Simulation summary

LuScMn2Ru2Si4 (C222) was studied in PBEsol, where its formation energy per atom equals -0.73 eV/atom. Within PBEsol, cubic Ba3O5Pb (P-43m, no. 215) is found to have a formation energy per atom of -2.05 eV/atom. Within r2SCAN+SOC, orthorhombic Au3Sb2 (Pbam, no. 55) (remark: doubtful: it includes the strain energy of another functional's geometry) is found to have a formation energy per atom of 0.01 eV/atom. MgLaY (I4mm) was studied in PET-MAD-S 1.6 (machine-learned potential), where its formation energy per atom equals -0.06 eV/atom.